DFT results

Formula & Symmetry & Case & Method & Result \\
\hline
hexagonal Al5 Ba5 Pb1 & P$\bar{6}$m2 & - & PBEsol with spin–orbit coupling & a-axis resistivity at 300 K 110 uOhm cm; c-axis resistivity at 300 K 87 uOhm cm \\
SrTcO3 & Pnma & at 300 K & DFT-r2SCAN & phonon thermal conductivity in the a direction inside one 100 nm grain 4.2 W m-1 K-1; lattice thermal conductivity κ$_{L}$ of an individual 100 nm crystallite along the b axis 3.6 W m-1 K-1; grain-interior phonon thermal conductivity parallel to c at 100 nm grain size 3.9 W m-1 K-1 \\
hexagonal Ca1 Zn5 & P6/mmm & - & DFT-r2SCAN & averaged Ca self-IFC 70 N/m; averaged Zn self-IFC 78 N/m \\
tetragonal Li1 P1 Se4 Zn1 & I$\bar{4}$ & at a temperature of 300 K & r2SCAN+rVV10 & median MFP of heat-carrying phonons 34 nm; median group velocity v$_{g}$ of the heat carriers 1.7 km/s; κ-weighted median phonon relaxation time 18 ps \\
Ca2SnO4 & Imma & - & DFT-r2SCAN & first-neighbor distance r(Sn–O) 2.04 Å; first-neighbor distance r(Ca–O) 2.19 Å \\
triclinic Cs2 Ge1 Li2 O4 & P$\bar{1}$ & - & DFT-r2SCAN & one-dimensional rms displacement of Cs atoms at 0 K 0.047 Å; one-dimensional rms displacement of Li atoms at 0 K 0.081 Å; one-dimensional rms displacement of Ge atoms at 0 K 0.039 Å; one-dimensional rms displacement of O atoms at 0 K 0.065 Å \\
orthorhombic Ba2 Mg1 P2 & Ibam & at a temperature of 300 K & r2SCAN+rVV10 & 100 × F$_{cubic}$/F$_{harmonic}$ at classical thermal displacements 19; four-phonon share of heat-carrying phonon scattering in per cent 7; coherences' conductivity κ$_{C}$ as a percentage of total lattice thermal conductivity 7 \\
tetragonal Cu1 In1 Se4 Si1 & I$\bar{4}$ & at a temperature of 600 K & r2SCAN+rVV10 & 100 × F$_{cubic}$/F$_{harmonic}$ at classical thermal displacements 27; four-phonon share of heat-carrying phonon scattering in per cent 23; coherences' conductivity κ$_{C}$ as a percentage of total lattice thermal conductivity 5 \\